| Crystal | Case | Theory | Remark | Initial-state O 1s core-level binding energy shift relative to the O average in the defect-free film [eV] | ΔE$_B$(O 1s, initial state) with respect to the same site in the defect-free cell [eV] |
|---|---|---|---|---|---|
| amorphous InGaZnO4 | O atom (bonded to 2 In, 1 Ga and 1 Zn; to 1 In, 1 Ga and 2 Zn without the defect; 2.81 Å from the defect) at interstitial H (charge -1; as H on metal; nearest metals Zn at 1.6 Å, Zn at 1.7 Å, In at 3.2 Å, In at 3.2 Å and Ga at 3.3 Å) | DFT (r2SCAN) | not checked against measurements; a learned potential made the glass; usually not the lowest form at this charge; without the cell's charged background, about 0.2 eV higher per unit of positive charge; with the core hole its sign may differ | -0.29 | -0.04 |